First-principles data

Crystal, Space group, System, Method, Remark, Result
GaAl3P4, "P-43m, cubic", "B_{i} center, ordered alloy", HSE, a lower state may be missing; this method missed its lab check, transition level ε(3+/1+) measured from the VBM 0.41 eV; transition level ε(3+/1+) measured down from the CBM 1.90 eV
In-Zn-O in the amorphous phase (In:Zn at. ratio 5:1), -, "O atom (bonded to 3 In and 1 Zn; 3.03 Å from the defect) at an O vacancy holding one H (charge +1; as H on metal; the missing O was bonded to 2 In and 2 Zn; nearest metals Zn at 1.9 Å, In at 2.2 Å, In at 2.3 Å, Zn at 2.7 Å and In at 3.8 Å)", LAK on r2SCAN geometries, such values missed their lab check; a learned potential made the glass, nuclear quadrupole coupling constant C_Q of ¹⁷O -1.78 MHz
amorphous Ga-Zn oxide (Ga:Zn = 1:2), -, "Zn atom (bonded to 4 O at 1.88 to 2.11 Å), defect-free, quenched sample 4", HSE06 on r2SCAN geometries, such values missed their lab check; a learned potential made the glass, ⁶⁷Zn quadrupole coupling C_Q (eQV_zz/h) -26.9 MHz
titanium carbide (TiC), "Fm-3m, cubic", "He_{i} center, He replaces C and the displaced C goes off-lattice (lowest-energy site), 6 Ti/4 C neighbours, vs. He gas", r²SCAN, not checked against measurements, E_sol (no ZPE) 4.91 eV; zero-point-corrected energy of solution ΔE_sol 4.99 eV